Calculated properties

According to r2SCAN+U, CdNpMoO6 (P42nm) has a calculated band gap of 0.27 eV.